DFT results

formula; case; theory; remark; mean length of the bonds involved in the stretch [Å]
(001) face of silicon (2×1 structure, rest of the surface covered with H); band of the antisymmetric Si-H stretch of SiH3 bonded to Ge (2 modes per cell) at the reacting site after the step SiH4(g) → SiH3* + H* (at the two atoms of one dimer (bare Ge and bare Ge)), 2.4 nm² cell; rev-vdW-DF2; the product may have lower forms; 1.496
a-SiO2 (4.1 OH/nm²); band of the C-H stretch of CH3 bonded to N (one mode per cell) at the reacting site after the step O-H* + SiMe3(NMe2) → O-SiMe2(NMe2)* + CH4, 1.5 nm² cell; rev-vdW-DF2; "one small patch, and a learned potential made the glass; the product may have lower forms"; 1.104